DFT results

## TiTaHfAl9 (Fmm2)
PET-OMat-S (machine-learned potential) results
remark: without LO-TO splitting
highest Γ-point phonon frequency: 356 cm^-1

## CdSnSb₂ (R3m)
RPBE results
DOS within ~0.2 eV of E_F: 0.204 states/eV per atom
Fermi velocity averaged over the Fermi surface: 4.499 10⁵ m/s